Calculations on an Au dopant on a Si site ($\mathrm{Au_{Si}}$) in zinc-blende silicon carbide (3C polytype, charge +2, spin 1/2, about C3v symmetry, nucleus: Si with 4 C at 1.87 to 1.88 Å, 1.88 Å from the atom with the most spin, mean of 3 alike) with DD-PBE0 on HSE06 geometries (remark: the isotropic part lacks core polarization) yield a Si-29 contact hyperfine constant of 18.0 MHz and a ²⁹Si dipolar hyperfine coupling T (A∥ = a$_{iso}$ + 2T) of 0.21 MHz.

With hybrid DFT (HSE06), we obtain for the C-Bi pair ($\mathrm{C_{Si}}$–$\mathrm{Bi_{Si}}$) in silicon (Si) (charge 0, spin 1/2, about C3v symmetry, nucleus: Si with 4 Si at 2.35 to 2.36 Å, 8.14 Å from the atom with the most spin, mean of 3 alike) (remark: the isotropic part lacks core polarization) a Si-29 contact hyperfine constant of -18.8 MHz and a ²⁹Si dipolar hyperfine coupling T (A∥ = a$_{iso}$ + 2T) of -1.24 MHz.

Calculations on the Mg-C pair ($\mathrm{Mg_{Si}}$–$\mathrm{C_{N}}$) in beta-silicon nitride (charge 0, spin 1/2, on the N site with 3 Si at a mean 1.73 Å, about C1 symmetry, nucleus: Si with 4 N at 1.63 to 1.99 Å, 2.9 Å from the atom with the most spin) with PBEsol on HSE06 geometries (remark: the isotropic part lacks core polarization) yield a Si-29 contact hyperfine constant of -32.0 MHz and a ²⁹Si dipolar hyperfine coupling T (A∥ = a$_{iso}$ + 2T) of -4.19 MHz.

With DD-PBE0 on HSE06 geometries, we obtain for Ge on Si's site next to interstitial Cu in alpha-quartz SiO2 (space group P3221) (charge 0, spin 1/2, about C1 symmetry, nucleus: Si with 4 O at 1.61 to 1.62 Å, 2.78 Å from the atom with the most spin) (remark: this charge is never the stable one; the isotropic part lacks core polarization) a Si-29 contact hyperfine constant of -1.78 MHz and a ²⁹Si dipolar hyperfine coupling T (A∥ = a$_{iso}$ + 2T) of -1.82 MHz.

Calculations on the vacancy-F pair ($\mathrm{V_{O}}$–$\mathrm{F_{O}}$) in hafnium silicate (HfSiO$_4$) (space group I4$_1$/amd) (charge 0, spin 1/2, about Cs symmetry, nucleus: Si with 2 O at 1.69 Å, with the most spin) with hybrid DFT (HSE06) (remark: this charge is never the stable one; the isotropic part lacks core polarization) yield a Si-29 contact hyperfine constant of -18.0 MHz and a ²⁹Si dipolar hyperfine coupling T (A∥ = a$_{iso}$ + 2T) of -58.4 MHz.